Simulation summary

- dissociative ionization of gas-phase FeCl<sub>2</sub>(CO) by electron impact to give FeCl(CO)⁺ + Cl + 2e⁻: CCSD(T)//ωB97X-D3(BJ) (remark: not checked against measurements) 0 K thermochemical limit for the reaction 11.74 eV
- the gas-phase dissociative ionization e⁻ + CClI3 → CClI2⁺ + I + 2 e⁻: PBE0-D3(BJ)//ωB97X-D3(BJ) 0 K thermochemical limit for the reaction 9.15 eV
- electron-impact fragmentation of IrH2Cl2 gas into the cation IrHCl2⁺ and the atomic anion H⁻: B2GP-PLYP-D3(BJ)//ωB97X-D3(BJ) (remark: not checked against measurements) 0 K thermochemical limit for the reaction 11.82 eV
- gas-phase ion-pair formation e⁻ + ZnEt(NCO) → ZnEt⁺ + NCO⁻ + e⁻: PBE0-D3(BJ)//ωB97X-D3(BJ) (remark: not checked against measurements) 0 K thermochemical limit for the reaction 8.04 eV
- gas-phase ion-pair formation e⁻ + Co(OMe) → Co⁺ + OCH3⁻ + e⁻: B2GP-PLYP-D3(BJ)//ωB97X-D3(BJ) (remark: not checked against measurements; a ground state's spin is unsure) 0 K thermochemical limit for the reaction 8.50 eV
- dissociative ionization of gas-phase SF<sub>4</sub> by electron impact to give SF<sub>3</sub>⁺ + F + 2e⁻: CCSD(T)//ωB97X-D3(BJ) (remark: not checked against measurements) 0 K thermochemical limit for the reaction 12.29 eV
- gas-phase ion-pair formation e⁻ + SiCl3(NHtBu) → SiCl3⁻ + NHtBu⁺ (rearranged) + e⁻: ωB97M-V//ωB97X-D3(BJ) (remark: not checked against measurements) 0 K thermochemical limit for the reaction 6.44 eV
- the gas-phase dissociative ionization e⁻ + HONO → NO + OH⁺ + 2 e⁻, parent molecule: nitrous acid: ωB97M-V//ωB97X-D3(BJ) 0 K thermochemical limit for the reaction 15.04 eV
- the gas-phase dissociative electron attachment e⁻ + AlCl(NHMe) → AlCl + NHMe⁻: r2SCAN-D4//ωB97X-D3(BJ) (remark: not checked against measurements) 0 K thermochemical limit for the reaction 2.05 eV
- the gas-phase ion-pair formation e⁻ + GaCl2(NEt2) → GaCl2⁻ + NEt2⁺ (rearranged) + e⁻: r2SCAN-D4//ωB97X-D3(BJ) (remark: not checked against measurements) 0 K thermochemical limit for the reaction 5.19 eV
- dissociative electron attachment to gas-phase CH<sub>3</sub>Cl yielding CH<sub>3</sub>⁻ + Cl: CCSD(T)//ωB97X-D3(BJ) (remark: not checked against measurements) 0 K thermochemical limit for the reaction 3.44 eV
- gas-phase dissociative electron attachment e⁻ + Mo(PhEt) → Mo⁻ + PhEt, PhEt: ethylbenzene: ωB97M-V//ωB97X-D3(BJ) (remark: not checked against measurements) 0 K thermochemical limit for the reaction 0.61 eV